First-principles data

harmonic transition-state theory on r2SCAN+rVV10//rev-vdW-DF2 predicts that the reaction Ir(EtCp)(cod)* → Ir(cyclo[C(CHCH3)CHCHCHCH])(cod)* + H* on Ir(111) precovered with 0.6 (EtCp) per nm² (1.61 nm² cell, cod: 1,5-cyclooctadiene) (remark: the same calculation in rev-vdW-DF2 missed its lab check on clean surfaces' barriers; any barrier to entering the layer is left out; may be too fast, as any rise to the separated fragments isn't counted) has a decadic logarithm of the reactive sticking coefficient at 300 °C in the absence of blocking by the layer of 0.0.
r2SCAN+rVV10 predicts that the reaction O-H* + Hf(MeCp)2Me2 → O-Hf(MeCp)2Me* + CH4 (Hf(MeCp)2Me2 = dimethylbis(methylcyclopentadienyl)hafnium) on a-Ta₂O₅ (4.7 OH/nm²) (1.27 nm² cell) (remark: one patch of a glass that a learned potential made; the saddle covers only part of the step; the slab has a lower form) has a H–C separation at the saddle point for the bond that forms of 1.45 Å, a Hf–O separation at the saddle point for the bond that forms of 3.47 Å, a dTS(O–H) of the bond cleaved in the reaction of 1.18 Å, a dTS(Hf–C) of the bond cleaved in the reaction of 2.35 Å, a lower limit of the transition-state imaginary frequency of 860 cm⁻¹ and a zero-point correction to the TS energy referenced to the separated reactants of -0.04 eV.
CCSD(T)//ωB97X-D3(BJ) gives the gas-phase dissociative electron attachment e⁻ + SiF(NH2)3 → SiF(NH2)2⁻ + NH2 (remark: not checked against measurements) a thermochemical threshold at 0 K of 3.77 eV.
ωB97M-V//PBE0-D3(BJ) gives the gas-phase reaction GeI4 + H2O → GeI3(OH) + HI (remark: not checked against measurements; the barrier from the reactants' complex may be much higher) a ΔH‡ (298 K), one step, relative to separated reactants of 98.9 kJ mol⁻¹, a ΔG‡ (298 K, 1 bar), one step, relative to separated reactants of 140 kJ mol⁻¹, a ΔG‡ (500 K, 1 bar), one step, relative to separated reactants of 168 kJ mol⁻¹ and a ΔG‡ (700 K, 1 bar), one step, relative to separated reactants of 197 kJ mol⁻¹.
ωB97M-V//ωB97X-D3(BJ) gives the gas-phase dissociation Zr(SMe)4⁺ → Zr(SMe)3⁺ (rearranged) + SMe (remark: not checked against measurements) a D(0 K) of 1.81 eV.
rev-vdW-DF2 gives an antiparallel-stacked ZrSe₂ bilayer in the AbC AcB configuration (at +4% biaxial strain, sites lettered from the bottom, anions in capitals) (remark: not checked against measurements) an out-of-plane potential difference (top minus bottom, in vacuum) of 47.2 mV, an interlayer shear mode frequency in the rigid-layer approximation of 13.6 cm⁻¹, an out-of-plane rigid-layer mode frequency of 31.5 cm⁻¹ and an avg. ESP at upper-layer atoms minus avg. ESP at lower-layer atoms of 39.1 mV.
rev-vdW-DF2 gives Ge in place of one Si atom 2.7 Å below the Si-terminated IrSi(011) surface (axes b < a < c) a Ge height above the topmost atoms of the clean surface of -2.60 Å, a Δr(Ge) relative to the lattice site of 0.07 Å, a nearest Ge–Ir separation of 2.45 Å, a nearest Ge–Si separation of 2.80 Å, a q_Bader(Ge) of 0.65 e and a maximal displacement magnitude among host atoms of 0.20 Å.
rev-vdW-DF2 predicts that Al(CH₃)₃Cl* → Al(CH₃)₂Cl* + CH₃* on W(110) (remark: this method puts whole depositions too far uphill; a bond is so stretched that an adsorbate may be little more than its pieces) has a surface reaction energy ΔE, each adsorbate in its own cell of -0.26 eV.
transition-state theory on ωB97M-V//r2SCAN+rVV10 predicts that the reaction O-H* + Hf(NMe2)4 → O-Hf(NMe2)3* + HNMe2 (Hf(NMe2)4 = tetrakis(dimethylamido)hafnium) at a full inhibitor layer of hexanethiol (bound by HexSH + OH* → C6H13S* + H2O; 4.2 per nm²), less one molecule per cell, on amorphous HfO2 with 6.7 OH per nm² (1.19 nm² cell, gas at 10 Pa) (remark: not checked against measurements; an unconfirmed saddle; one patch of a glass that a learned potential made; with estimated vibrations) has a log10(k/s⁻¹) from the adsorbed state at 250 °C of -3.5.
rev-vdW-DF2 on r2SCAN+rVV10 geometries predicts that the reaction P-O + NH3 → P-NH2 + H-O of one molecule with one P-O bond in borophosphosilicate glass (Si₂₈B₆P₄O₇₅, B:P:Si = 3:2:14) (at one 1.58 Å bond picked as typical, with the attacked P bonded to 4 O, and the leaving O to 1 B and 1 P at an angle of 140° to the bond) (remark: barely checked against measurements; the glass is a bond-switching model; other bonds change too; probably about 0.2 eV too low, to judge by coupled cluster on molecules; includes the molecule's move from another atom, where it may react more easily) has an energy barrier relative to the most stable pre-reaction complex at the bond of 2.24 eV.
r2SCAN+rVV10//rev-vdW-DF2 gives the reaction 3 Rh(acac)3(g) + 4 SiH3N(CH3)2(g) → Rh3Si4(s) + 4 CH3NCH2(g) + 9 CH3CCH(g) + 63/8 CH2CO(g) + 9/4 CO2(g) + 8 H2(g) + 45/8 H2O(g) (acac: acetylacetonate) (remark: this method missed its lab check, putting depositions too far uphill) a ΔE_rxn (electronic) of 31.53 eV, a thermodynamic driving force as ΔG of reaction at 200 °C, each gas at 1 bar of 6.21 eV, a thermodynamic driving force as ΔG of reaction at 300 °C, each gas at 1 bar of 1.57 eV and a thermodynamic driving force as ΔG of reaction at 400 °C, each gas at 1 bar of -3.04 eV.
rev-vdW-DF2 predicts that CO₂ on O-terminated TiN(111), with a full O layer occupying the next N layer's sites (coverage 1.08 per nm², intact) (remark: not checked against measurements; an idealized termination) has an Ead (negative values indicate attraction to the surface) of -0.16 eV.